DFT results

## C5H6AgClN2O4 in P-1
r2SCAN+rVV10 results
stiffness coefficient c45: 1.1 GPa
stiffness coefficient c46: 0.9 GPa
stiffness coefficient c56: 1.4 GPa

## Hf3Zr2P2 in C2/m
DFT (r2SCAN) results
stiffness coefficient c46: 7.4 GPa

## strontium hydrogen selenite in P-1
r2SCAN+rVV10 results
stiffness coefficient c24: 10.2 GPa
stiffness coefficient c25: -2.9 GPa
stiffness coefficient c26: -3.3 GPa
stiffness coefficient c34: 7.1 GPa
stiffness coefficient c35: 3.2 GPa
stiffness coefficient c36: 3.2 GPa

## MoRu3 in Pmmn
DFT (r2SCAN) results
stiffness coefficient c44: 153 GPa
stiffness coefficient c55: 174 GPa
stiffness coefficient c66: 170 GPa

## C12H10N2O5Pb in Cc
r2SCAN+rVV10 results
stiffness coefficient c46: -3.2 GPa

## Mg2AgIn8 in P4/mmm
DFT (r2SCAN) results
stiffness coefficient c11: 61.7 GPa
stiffness coefficient c12: 35.7 GPa
stiffness coefficient c13: 40.9 GPa
stiffness coefficient c33: 58.8 GPa
stiffness coefficient c44: 4.1 GPa
stiffness coefficient c66: 9.5 GPa

## MgRuAl4 in Pmma
DFT (r2SCAN) results
stiffness coefficient c11: 233 GPa
stiffness coefficient c12: 58.4 GPa
stiffness coefficient c13: 53.9 GPa
stiffness coefficient c22: 128 GPa
stiffness coefficient c23: 64.4 GPa
stiffness coefficient c33: 205 GPa

## rubidium lanthanum tantalate in P4/mmm
DFT (r2SCAN) results
stiffness coefficient c11: 259 GPa
stiffness coefficient c12: 9.3 GPa
stiffness coefficient c13: 47.5 GPa
stiffness coefficient c33: 104 GPa
stiffness coefficient c44: 6.3 GPa
stiffness coefficient c66: 64.4 GPa

## RhTeCl in C2/m
r2SCAN+rVV10 results
stiffness coefficient c44: 32.6 GPa
stiffness coefficient c55: 23.9 GPa
stiffness coefficient c66: 10.6 GPa
stiffness coefficient c15: -16.3 GPa
stiffness coefficient c25: -0.9 GPa
stiffness coefficient c35: -21.9 GPa

## epsilon-zinc hydroxide
DFT (r2SCAN) results
stiffness coefficient c11: 58.0 GPa
stiffness coefficient c12: 30.1 GPa
stiffness coefficient c13: 33.9 GPa
stiffness coefficient c22: 77.8 GPa
stiffness coefficient c23: 41.9 GPa
stiffness coefficient c33: 53.9 GPa

## C10H18CoN2O8 in P21/c
r2SCAN+rVV10 results
stiffness coefficient c46: 0.4 GPa

## Cr2O(PO4) in C2/c
r2SCAN+U results
stiffness coefficient c46: -8.7 GPa

## Fe4RuAl5 in P4/mmm
DFT (r2SCAN) results
stiffness coefficient c11: 223 GPa
stiffness coefficient c12: 113 GPa
stiffness coefficient c13: 80.7 GPa
stiffness coefficient c33: 339 GPa
stiffness coefficient c44: 106 GPa
stiffness coefficient c66: 153 GPa

## MgVF4 in Cmmm
r2SCAN+U results
stiffness coefficient c44: 30.6 GPa
stiffness coefficient c55: 56.9 GPa
stiffness coefficient c66: 13.8 GPa

## Nb3Zn2N in P4132
DFT (r2SCAN) results
stiffness coefficient c11: 353 GPa
stiffness coefficient c12: 129 GPa
stiffness coefficient c44: 128 GPa

## C14H12BrClOS in P1
r2SCAN+rVV10 results
stiffness coefficient c11: 21.0 GPa
stiffness coefficient c12: 7.6 GPa
stiffness coefficient c13: 8.5 GPa
stiffness coefficient c22: 17.5 GPa
stiffness coefficient c23: 6.6 GPa
stiffness coefficient c33: 21.2 GPa